Computed values

At the PET-MAD-S 1.6 (machine-learned potential) level, Sc5YN6(0 1 0) (space group Cmmm) (6.8 Å film) shows a surface energy σ of 1.63 J/m^2.